With rev-vdW-DF2, we obtain for an ordered monolayer of the carboxylic acid C9H18O2 (R-COOH → RCOO* + ½ H2, R = octyl) on (111) face of bare aluminum (remark: this kind of calculation missed its lab check) a grafting density σ with minimum energy per molecule (σ = 3.63, 4.15 or 4.84) of 3.63 molecules/nm².

Calculations on an ordered monolayer of the phosphonic acid C7H9O3P (R-PO(OH)2 → RPO3H* + H*, R = benzyl, H* on a surface anion) on clean rutile TiO2(110) slab with r2SCAN+rVV10 on rev-vdW-DF2 geometries (remark: this kind of calculation missed its lab check; sensitive to the slab's thickness; at one density or more, not every molecule is bonded to the surface; at one density or more, protons moved, so the layer isn't quite the equation's product) yield a grafting density σ with minimum energy per molecule (σ = 2.61, 3.49 or 5.23) of 2.61 molecules/nm².

Calculations on an ordered monolayer of the phosphonic acid C6H2F5O3P (R-PO(OH)2 → RPO3H* + H*, R = pentafluorophenyl, H* on a surface anion) on clean rutile SnO2(110) slab with BEEF-vdW on rev-vdW-DF2 geometries (remark: this kind of calculation missed its lab check; sensitive to the slab's thickness; at one density or more, protons moved, so the layer isn't quite the equation's product) yield a grafting density σ with minimum energy per molecule (σ = 1.86, 2.33 or 3.11) of 1.86 molecules/nm².

With r2SCAN+rVV10 on rev-vdW-DF2 geometries, we obtain for an ordered monolayer of the amine C4H11N (R-NH2 → RNH2*, R = butyl) on unpassivated (10-10) face of wurtzite ZnO (remark: this kind of calculation missed its lab check) a grafting density σ with minimum energy per molecule (σ = 2.98, 3.98 or 4.47) of 2.98 molecules/nm².

Calculations on an ordered monolayer of the phosphonic acid C6H2F5O3P (R-PO(OH)2 → RPO3H* + ½ H2, R = pentafluorophenyl) on (111) face of bare iridium with r2SCAN+rVV10 on rev-vdW-DF2 geometries (remark: this kind of calculation missed its lab check) yield a grafting density σ with minimum energy per molecule (σ = 2.62, 3.14 or 3.93) of 3.93 molecules/nm².

With BEEF-vdW on rev-vdW-DF2 geometries, we obtain for an ordered monolayer of the phosphonic acid C7H9O3P (R-PO(OH)2 → RPO3H* + ½ H2, R = benzyl) on uncoated RuAl(110) substrate (remark: this kind of calculation missed its lab check; r2SCAN+rVV10's magnetism here may be an artefact) a more stable of the coverages 3.19 and 3.99 by energy per molecule of 3.99 molecules/nm².

With rev-vdW-DF2, we obtain for an ordered monolayer of the carboxylic acid C12H24O3 (R-COOH → RCOO* + H*, R = 11-hydroxyundecyl, H* on a surface anion) on adsorbate-free monoclinic ZrO2(-111) surface (remark: this kind of calculation missed its lab check) a more stable of the coverages 2.25 and 4.51 by energy per molecule of 2.25 molecules/nm².

With BEEF-vdW on rev-vdW-DF2 geometries, we obtain for an ordered monolayer of the phosphonic acid C7H9O3P (R-PO(OH)2 → RPO3H* + ½ H2, R = benzyl) on (111) face of bare rhodium (remark: this kind of calculation missed its lab check) a grafting density σ with minimum energy per molecule (σ = 3.22, 4.02 or 4.6) of 3.22 molecules/nm².

Calculations on an ordered monolayer of the phosphonic acid C6H7O3P (R-PO(OH)2 → RPO3* + H2, R = phenyl) on uncoated NiAl(110) substrate with optB88-vdW on rev-vdW-DF2 geometries (remark: this kind of calculation missed its lab check; at one density or more, the molecules pull a cation off the surface, and may etch it) yield a more stable of the coverages 3.46 and 4.33 by energy per molecule of 3.46 molecules/nm².

Calculations on an ordered monolayer of the amine C4H11N (R-NH2 → RNH2*, R = butyl) on (0001) face of bare titanium with rev-vdW-DF2 (remark: this kind of calculation missed its lab check; r2SCAN+rVV10's magnetism here may be an artefact; at one density or more, without spin, though the layer may be magnetic) yield a grafting density σ with minimum energy per molecule (σ = 3.85, 4.49 or 5.39) of 3.85 molecules/nm².

With optB88-vdW on rev-vdW-DF2 geometries, we obtain for an ordered monolayer of the thiol C6H5F9S (R-SH → RS* + ½ H2, R = 1H,1H,2H,2H-perfluorohexyl) on (111) face of bare platinum (remark: this kind of calculation missed its lab check) a grafting density σ with minimum energy per molecule (σ = 2.5, 3 or 3.75) of 2.50 molecules/nm².

Calculations on an ordered monolayer of the alcohol C18H38O (R-OH → RO* + ½ H2, R = octadecyl) on uncoated TiN(100) substrate with BEEF-vdW on rev-vdW-DF2 geometries (remark: this kind of calculation missed its lab check) yield a grafting density σ with minimum energy per molecule (σ = 3.2, 3.74 or 4.48) of 4.48 molecules/nm².